aqueous [WO(C₃H₂O₄)(OH)(H₂O)₂] complex, distorted octahedral, doublet, ligand bound by 2 carboxyl O; ligand, in any protonation state: malonate by ωB97M-V/SMD//B3LYP-D4 with no outer waters → intrinsic atomic orbital charge on W 1.92 e, intrinsic atomic orbital charge on the malonate ligand -1.21 e, intrinsic atomic orbital charge on the hydroxide ligand -0.45 e, intrinsic atomic orbital charge on the oxo ligand -0.63 e, mean intrinsic atomic orbital charge per water ligand 0.19 e, intrinsic atomic orbital charge on the most positive H 0.456 e